{"formula": "α-cristobalite SiO2(101) with 4.9 single silanols per nm²", "case": "band of the antisymmetric Si-O stretch of O bonded to two Si (one mode per cell) at the reacting site before the step O-SiMe3* + Si2Cl6 → O-Si(SiCl3)Cl2* + SiMe3Cl (earlier: SiMe3(NMe2) binds at O-H and loses NMe2 as HNMe2; SiCl3 = trichlorosilyl), 1.6 nm² cell", "xc": "rev-vdW-DF2", "remark": "not checked against measurements", "integrated IR absorption intensity per cell, polarised along the surface normal [km/mol]": 360}